formula & space group & system & functional & result \\
\hline
trigonal Co$_2$Fe$_2$Mn & P3m1 & $\mathrm{Ga_{Fe}}$ defect (next to 9 Fe and 3 Mn), 25% Ga & DFT (r2SCAN) & lattice parameter a 2.628 Å; unit-cell edge length c 20.56 Å; average nearest-neighbor distance at the 12-coordinate dopant site 2.644 Å; volumetric strain based on volume per atom 1.936 % \\
trigonal PdYZn & P31m & - & DFT (r2SCAN) & lattice parameter a 7.273 Å; unit-cell edge length c 3.833 Å \\
In3NP2 & I-4m2 & Ga substituting for In (next to 2 N and 2 P), 1 in 15 & DFT (r2SCAN) & lattice parameter a 3.952 Å; unit-cell edge length c 16.55 Å; average nearest-neighbor distance at the 4-coordinate dopant site 2.205 Å; volumetric strain based on volume per atom -1.753 % \\
monoclinic AlAsGaSb & Cm & $\mathrm{Ge_{Ga}}$ defect (site 1 of 3), 1 in 9 & DFT (r2SCAN) & lattice parameter a 18.17 Å; lattice parameter b 4.223 Å; unit-cell edge length c 8.360 Å; average nearest-neighbor distance at the 4-coordinate dopant site 2.633 Å; volumetric strain based on volume per atom 0.703 % \\
SrAg2SeTe & P3m1 & - & DFT (r2SCAN) & lattice parameter a 4.568 Å; unit-cell edge length c 7.510 Å \\
orthorhombic Al$_3$RhSc$_2$Si$_2$Y & Amm2 & - & DFT (r2SCAN) & lattice parameter a 4.125 Å; lattice parameter b 11.66 Å; unit-cell edge length c 6.637 Å \\
Cd3AsI3 & Pm & Ge substituting for As, 1 in 4 & DFT (r2SCAN) & lattice parameter a 7.547 Å; lattice parameter b 4.427 Å; unit-cell edge length c 7.991 Å; average nearest-neighbor distance at the 4-coordinate dopant site 2.581 Å; volumetric strain based on volume per atom 0.109 % \\
monoclinic Se$_4$TiZr & P2/m & $\mathrm{W_{Ti}}$ defect, 1 in 4 & r²SCAN+rVV10 & lattice parameter a 6.135 Å; lattice parameter b 3.635 Å; unit-cell edge length c 6.313 Å; average nearest-neighbor distance at the 6-coordinate dopant site 2.563 Å; volumetric strain based on volume per atom -1.565 % \\
BaIrPdIn2 & P4/nmm & - & DFT (r2SCAN) & lattice parameter a 4.754 Å; unit-cell edge length c 10.68 Å \\
AuCu3-type Tl$_3$U & - & $\mathrm{Y_{U}}$ defect, 1 in 8 & DFT (PBEsol) & lattice parameter a 4.657 Å; average nearest-neighbor distance at the 12-coordinate dopant site 3.301 Å; volumetric strain based on volume per atom 0.117 % \\
orthorhombic BiGd$_2$O$_2$ & Fmmm & - & DFT (PBEsol) & lattice parameter a 5.476 Å; lattice parameter b 5.477 Å; unit-cell edge length c 13.48 Å; mass per unit volume 9.126 g/cm^3; avg. NN distance r$_{NN}$ 2.503 Å; Gd–neighbour distance averaged over the 4 closest atoms 2.245 Å \\
hexagonal GeIr$_2$Mg$_4$Si & P$\bar{6}$m2 & $\mathrm{As_{Ge}}$ defect, 1 in 4 & DFT (r2SCAN) & lattice parameter a 4.226 Å; unit-cell edge length c 8.753 Å; average nearest-neighbor distance at the 3-coordinate dopant site 2.424 Å; volumetric strain based on volume per atom -0.112 % \\
Bi4Ta2O11 & P-1 & Ge substituting for Bi (site 3 of 4), 1 in 8 & DFT (PBEsol) & lattice parameter a 6.524 Å; lattice parameter b 7.618 Å; unit-cell edge length c 9.920 Å; average nearest-neighbor distance at the 7-coordinate dopant site 2.413 Å; volumetric strain based on volume per atom -1.027 % \\
Zr2ZnGa3 & R-3m & Ti substituting for Zr, 1 in 8 & DFT (r2SCAN) & lattice parameter a 5.239 Å; unit-cell edge length c 12.58 Å; average nearest-neighbor distance at the 16-coordinate dopant site 3.069 Å; volumetric strain based on volume per atom -1.204 % \\
cubic O$_6$PtRa$_2$Sc & Fm$\bar{3}$m & - & DFT (r2SCAN) & lattice parameter a 8.260 Å \\
Hf3Zr3VBi2 & P31m & - & DFT (r2SCAN) & lattice parameter a 7.813 Å; unit-cell edge length c 3.811 Å \\